Simulation summary

CoNiCu3 (11-20) surface in R3m, d_slab = 5.0 Å | r2SCAN | N(E) within ~0.2 eV of E_F: 0.567 states/eV per atom | electron spin polarization in an energy window around E_F: -35.52 % | maximum local spin moment: 2.106 μ_B
γ-SrRh2As2 (101) surface, d_slab = 15.2 Å | PBEsol | N(E) within ~0.2 eV of E_F: 0.409 states/eV per atom
Ti3InS6 (11-20) surface in R-3, d_slab = 11.6 Å | TM | N(E) within ~0.2 eV of E_F: 0.399 states/eV per atom
SrLaAuGe (110) surface in F-43m, d_slab = 10.6 Å | WC | N(E) within ~0.2 eV of E_F: 0.176 states/eV per atom
RhCo4Ga5 in P4/mmm | HSE06 | N(E) within ~0.2 eV of E_F: 0.320 states/eV per atom | maximum local spin moment: 1.191 μ_B
AuCu2Sn3 (10-10) surface in P-3m1, d_slab = 3.6 Å | PBEsol | N(E) within ~0.2 eV of E_F: 0.550 states/eV per atom
CoAu2CuSn4 (11-20) surface in P3m1, d_slab = 8.2 Å | PBEsol | N(E) within ~0.2 eV of E_F: 0.647 states/eV per atom
ordered HfTaS1.5Se2.5 in Pm, 2D slab, 1 monolayer | rMS-RPBEl | N(E) within ~0.2 eV of E_F: 0.388 states/eV per atom